DFT results

## isolated neutral Cs–Ir diatomic system, lowest electronic state found, head-on collision, vs. center-of-mass energy
scalar-relativistic Hartree-Fock results
remark: not checked against measurements
distance of closest approach r_0 at E = 300 eV: 1.032 Å
distance of closest approach r_0 at E = 1000 eV: 0.772 Å
distance of closest approach r_0 at E = 3000 eV: 0.568 Å

## an isolated pair of neutral Mn and Ta atoms, lowest electronic state found, head-on collision, by centre-of-mass energy
scalar-relativistic CCSD(T) results
remark: not checked against measurements; lacks spin-orbit coupling, which matters here
distance of closest approach r_0 at E = 3 eV: 1.530 Å

## isolated neutral Se–Xe diatomic system, lowest electronic state found, head-on collision, vs. center-of-mass energy
scalar-relativistic LDA results
remark: not checked against measurements
distance of closest approach r_0 at E = 1000 eV: 0.679 Å
distance of closest approach r_0 at E = 3000 eV: 0.4773 Å

## isolated neutral Sb–La diatomic system, lowest electronic state found, head-on collision, vs. center-of-mass energy
scalar-relativistic r²SCAN results
remark: not checked against measurements; r2SCAN's free La atom has a configuration that isn't the lowest in CCSD(T)
distance of closest approach r_0 at E = 1 eV: 2.170 Å
distance of closest approach r_0 at E = 3 eV: 2.082 Å
distance of closest approach r_0 at E = 10 eV: 1.892 Å
distance of closest approach r_0 at E = 30 eV: 1.633 Å
distance of closest approach r_0 at E = 100 eV: 1.304 Å

## isolated neutral Rb–La diatomic system, lowest electronic state found, head-on collision, vs. center-of-mass energy
scalar-relativistic Hartree-Fock results
remark: not checked against measurements
distance of closest approach r_0 at E = 1000 eV: 0.702 Å
distance of closest approach r_0 at E = 3000 eV: 0.4964 Å

## isolated neutral Ca–Cr diatomic system, lowest electronic state found, head-on collision, vs. center-of-mass energy
scalar-relativistic ωB97M-V results
remark: not checked against measurements
distance of closest approach r_0 at E = 1 eV: 2.222 Å
distance of closest approach r_0 at E = 3 eV: 1.878 Å
distance of closest approach r_0 at E = 10 eV: 1.467 Å
distance of closest approach r_0 at E = 30 eV: 1.200 Å
distance of closest approach r_0 at E = 100 eV: 0.922 Å
distance of closest approach r_0 at E = 300 eV: 0.698 Å

## isolated neutral Cr–Hf diatomic system, lowest electronic state found, head-on collision, vs. center-of-mass energy
scalar-relativistic LDA results
remark: not checked against measurements
distance of closest approach r_0 at E = 300 eV: 0.828 Å
distance of closest approach r_0 at E = 1000 eV: 0.622 Å
distance of closest approach r_0 at E = 3000 eV: 0.4492 Å

## isolated neutral O–Se diatomic system, lowest electronic state found, head-on collision, vs. center-of-mass energy
scalar-relativistic LDA results
remark: not checked against measurements
distance of closest approach r_0 at E = 1 eV: 1.251 Å
distance of closest approach r_0 at E = 3 eV: 1.219 Å
distance of closest approach r_0 at E = 10 eV: 1.137 Å
distance of closest approach r_0 at E = 30 eV: 1.009 Å
distance of closest approach r_0 at E = 100 eV: 0.819 Å
distance of closest approach r_0 at E = 300 eV: 0.611 Å

## isolated neutral Ca–Sr diatomic system, lowest electronic state found, head-on collision, vs. center-of-mass energy
scalar-relativistic CCSD(T) results
remark: not checked against measurements
distance of closest approach r_0 at E = 1000 eV: 0.556 Å

## isolated neutral B–Au diatomic system, lowest electronic state found, head-on collision, vs. center-of-mass energy
scalar-relativistic LDA results
remark: not checked against measurements
distance of closest approach r_0 at E = 1 eV: 1.384 Å
distance of closest approach r_0 at E = 3 eV: 1.334 Å
distance of closest approach r_0 at E = 10 eV: 1.218 Å
distance of closest approach r_0 at E = 30 eV: 1.051 Å
distance of closest approach r_0 at E = 100 eV: 0.834 Å
distance of closest approach r_0 at E = 300 eV: 0.633 Å

## isolated neutral Mg–Rh diatomic system, lowest electronic state found, head-on collision, vs. center-of-mass energy
scalar-relativistic r²SCAN results
remark: not checked against measurements
distance of closest approach r_0 at E = 1000 eV: 0.507 Å
distance of closest approach r_0 at E = 3000 eV: 0.3374 Å

## isolated neutral Be–La diatomic system, lowest electronic state found, head-on collision, vs. center-of-mass energy
scalar-relativistic MP2 results
remark: not checked against measurements
distance of closest approach r_0 at E = 1 eV: 2.007 Å
distance of closest approach r_0 at E = 10 eV: 1.427 Å
distance of closest approach r_0 at E = 30 eV: 1.150 Å
distance of closest approach r_0 at E = 100 eV: 0.841 Å
distance of closest approach r_0 at E = 1000 eV: 0.3839 Å
distance of closest approach r_0 at E = 3000 eV: 0.239 Å

## isolated neutral Mn–As diatomic system, lowest electronic state found, head-on collision, vs. center-of-mass energy
scalar-relativistic r²SCAN results
remark: not checked against measurements
distance of closest approach r_0 at E = 1 eV: 1.759 Å
distance of closest approach r_0 at E = 3 eV: 1.664 Å
distance of closest approach r_0 at E = 10 eV: 1.486 Å
distance of closest approach r_0 at E = 30 eV: 1.267 Å
distance of closest approach r_0 at E = 100 eV: 1.007 Å
distance of closest approach r_0 at E = 300 eV: 0.779 Å

## isolated neutral Sc–Cr diatomic system, lowest electronic state found, head-on collision, vs. center-of-mass energy
scalar-relativistic r²SCAN results
remark: not checked against measurements
distance of closest approach r_0 at E = 1000 eV: 0.4943 Å
distance of closest approach r_0 at E = 3000 eV: 0.3309 Å

## isolated neutral Be–Bi diatomic system, lowest electronic state found, head-on collision, vs. center-of-mass energy
scalar-relativistic PBE0 results
remark: not checked against measurements; lacks spin-orbit coupling, which matters here
distance of closest approach r_0 at E = 1 eV: 1.818 Å
distance of closest approach r_0 at E = 3 eV: 1.672 Å
distance of closest approach r_0 at E = 10 eV: 1.431 Å
distance of closest approach r_0 at E = 30 eV: 1.148 Å
distance of closest approach r_0 at E = 100 eV: 0.856 Å

## isolated neutral F–Mn diatomic system, lowest electronic state found, head-on collision, vs. center-of-mass energy
scalar-relativistic MP2 results
remark: not checked against measurements
distance of closest approach r_0 at E = 1 eV: 1.349 Å
distance of closest approach r_0 at E = 3 eV: 1.294 Å
distance of closest approach r_0 at E = 10 eV: 1.174 Å
distance of closest approach r_0 at E = 30 eV: 0.995 Å
distance of closest approach r_0 at E = 100 eV: 0.753 Å
distance of closest approach r_0 at E = 300 eV: 0.564 Å

## isolated neutral Co–Pd diatomic system, lowest electronic state found, head-on collision, vs. center-of-mass energy
scalar-relativistic MP2 results
remark: not checked against measurements
distance of closest approach r_0 at E = 1 eV: 1.827 Å
distance of closest approach r_0 at E = 30 eV: 1.276 Å
distance of closest approach r_0 at E = 100 eV: 1.033 Å
distance of closest approach r_0 at E = 300 eV: 0.813 Å
distance of closest approach r_0 at E = 1000 eV: 0.605 Å
distance of closest approach r_0 at E = 3000 eV: 0.4312 Å

## isolated neutral C–Os diatomic system, lowest electronic state found, head-on collision, vs. center-of-mass energy
scalar-relativistic MP2 results
remark: not checked against measurements; lacks spin-orbit coupling, which matters here
distance of closest approach r_0 at E = 1 eV: 1.268 Å
distance of closest approach r_0 at E = 3 eV: 1.238 Å
distance of closest approach r_0 at E = 10 eV: 1.158 Å
distance of closest approach r_0 at E = 30 eV: 1.025 Å
distance of closest approach r_0 at E = 100 eV: 0.834 Å

## an isolated pair of neutral Cr and Bi atoms, lowest electronic state found, head-on collision, by centre-of-mass energy
scalar-relativistic MP2 results
remark: not checked against measurements; lacks spin-orbit coupling, which matters here; less sure, as one determinant describes the pair poorly
distance of closest approach r_0 at E = 100 eV: 1.171 Å

## an isolated pair of neutral Xe and Bi atoms, lowest electronic state found, head-on collision, by centre-of-mass energy
scalar-relativistic MP2 results
remark: not checked against measurements; lacks spin-orbit coupling, which matters here
distance of closest approach r_0 at E = 1 eV: 2.946 Å
distance of closest approach r_0 at E = 3 eV: 2.457 Å
distance of closest approach r_0 at E = 10 eV: 2.041 Å
distance of closest approach r_0 at E = 30 eV: 1.707 Å
distance of closest approach r_0 at E = 100 eV: 1.356 Å

## an isolated pair of neutral Zr and Te atoms, lowest electronic state found, head-on collision, by centre-of-mass energy
scalar-relativistic r²SCAN results
remark: not checked against measurements
distance of closest approach r_0 at E = 300 eV: 0.957 Å
distance of closest approach r_0 at E = 1000 eV: 0.704 Å
distance of closest approach r_0 at E = 3000 eV: 0.4995 Å

## isolated neutral Ti–Kr diatomic system, lowest electronic state found, head-on collision, vs. center-of-mass energy
scalar-relativistic ωB97M-V results
remark: not checked against measurements
distance of closest approach r_0 at E = 1 eV: 2.367 Å
distance of closest approach r_0 at E = 3 eV: 2.020 Å
distance of closest approach r_0 at E = 10 eV: 1.688 Å
distance of closest approach r_0 at E = 30 eV: 1.388 Å
distance of closest approach r_0 at E = 100 eV: 1.069 Å
distance of closest approach r_0 at E = 300 eV: 0.808 Å

## isolated neutral Cl–Kr diatomic system, lowest electronic state found, head-on collision, vs. center-of-mass energy
scalar-relativistic LDA results
remark: not checked against measurements
distance of closest approach r_0 at E = 1000 eV: 0.529 Å
distance of closest approach r_0 at E = 3000 eV: 0.3539 Å

## isolated neutral Sn–Pt diatomic system, lowest electronic state found, head-on collision, vs. center-of-mass energy
scalar-relativistic Hartree-Fock results
remark: not checked against measurements; lacks spin-orbit coupling, which matters here
distance of closest approach r_0 at E = 1 eV: 2.047 Å
distance of closest approach r_0 at E = 3 eV: 1.942 Å
distance of closest approach r_0 at E = 10 eV: 1.757 Å
distance of closest approach r_0 at E = 30 eV: 1.542 Å
distance of closest approach r_0 at E = 100 eV: 1.269 Å
distance of closest approach r_0 at E = 300 eV: 1.013 Å

## isolated neutral Ni–Br diatomic system, lowest electronic state found, head-on collision, vs. center-of-mass energy
scalar-relativistic Hartree-Fock results
remark: not checked against measurements
distance of closest approach r_0 at E = 1 eV: 1.829 Å
distance of closest approach r_0 at E = 3 eV: 1.724 Å
distance of closest approach r_0 at E = 10 eV: 1.514 Å
distance of closest approach r_0 at E = 30 eV: 1.278 Å
distance of closest approach r_0 at E = 100 eV: 1.008 Å
distance of closest approach r_0 at E = 300 eV: 0.797 Å

## isolated neutral La–Ta diatomic system, lowest electronic state found, head-on collision, vs. center-of-mass energy
scalar-relativistic Hartree-Fock results
remark: not checked against measurements; lacks spin-orbit coupling, which matters here
distance of closest approach r_0 at E = 3 eV: 2.048 Å
distance of closest approach r_0 at E = 10 eV: 1.807 Å
distance of closest approach r_0 at E = 30 eV: 1.559 Å
distance of closest approach r_0 at E = 100 eV: 1.272 Å
distance of closest approach r_0 at E = 300 eV: 1.013 Å

## an isolated pair of neutral Mg and Sn atoms, lowest electronic state found, head-on collision, by centre-of-mass energy
scalar-relativistic ωB97M-V results
remark: not checked against measurements
distance of closest approach r_0 at E = 1 eV: 2.132 Å
distance of closest approach r_0 at E = 3 eV: 1.937 Å
distance of closest approach r_0 at E = 10 eV: 1.628 Å
distance of closest approach r_0 at E = 30 eV: 1.312 Å
distance of closest approach r_0 at E = 100 eV: 1.012 Å
distance of closest approach r_0 at E = 300 eV: 0.771 Å

## isolated neutral B–Cu diatomic system, lowest electronic state found, head-on collision, vs. center-of-mass energy
scalar-relativistic LDA results
remark: not checked against measurements
distance of closest approach r_0 at E = 1000 eV: 0.3215 Å
distance of closest approach r_0 at E = 3000 eV: 0.1981 Å

## isolated neutral Sc–Xe diatomic system, lowest electronic state found, head-on collision, vs. center-of-mass energy
scalar-relativistic r²SCAN results
remark: not checked against measurements
distance of closest approach r_0 at E = 1 eV: 2.536 Å
distance of closest approach r_0 at E = 3 eV: 2.206 Å
distance of closest approach r_0 at E = 10 eV: 1.851 Å
distance of closest approach r_0 at E = 30 eV: 1.526 Å
distance of closest approach r_0 at E = 100 eV: 1.172 Å
distance of closest approach r_0 at E = 300 eV: 0.880 Å

## isolated neutral Br–In diatomic system, lowest electronic state found, head-on collision, vs. center-of-mass energy
scalar-relativistic ωB97M-V results
remark: not checked against measurements
distance of closest approach r_0 at E = 1000 eV: 0.667 Å
distance of closest approach r_0 at E = 3000 eV: 0.4718 Å

## isolated neutral Mg–Ar diatomic system, lowest electronic state found, head-on collision, vs. center-of-mass energy
scalar-relativistic MP2 results
remark: not checked against measurements
distance of closest approach r_0 at E = 1000 eV: 0.4094 Å
distance of closest approach r_0 at E = 3000 eV: 0.2468 Å

## isolated neutral Se–Rh diatomic system, lowest electronic state found, head-on collision, vs. center-of-mass energy
scalar-relativistic MP2 results
remark: not checked against measurements
distance of closest approach r_0 at E = 1 eV: 1.689 Å
distance of closest approach r_0 at E = 3 eV: 1.636 Å
distance of closest approach r_0 at E = 30 eV: 1.339 Å
distance of closest approach r_0 at E = 100 eV: 1.107 Å
distance of closest approach r_0 at E = 300 eV: 0.882 Å
distance of closest approach r_0 at E = 1000 eV: 0.636 Å